Simulation summary

Task: estimate the HSE result for LiBaAgSiO₄ (I4̄, No. 82).
Answer: calculated direct band gap 4.59 eV and calculated band gap in the presence of spin-orbit coupling 3.74 eV

Task: estimate the HSE result for Ag₁₆FeAl₇B₈O₃₂ (P1, No. 1).
Answer: calculated bandgap 2.2 eV